Computed values

formula  space group  functional  result
Ca2RhIn  Cm  r²SCAN+rVV10  states at the Fermi level per eV per atom of its element (Ca 3d) 0.37; states at the Fermi level per eV per atom of its element (Rh 4d) 0.47; states at the Fermi level per eV per atom of its element (In 5s) 0.047; states at the Fermi level per eV per atom of its element (In 5p) 0.78
calcium copper silicide CaCu₂Si₂  No. 139  r2SCAN  interband ε2 (0.5 eV) 20; interband ε2 (0.75 eV) 24; interband ε2 (1 eV) 16; interband ε2 (1.25 eV) 12; interband ε2 (1.5 eV) 9.5; interband ε2 (2 eV) 6.7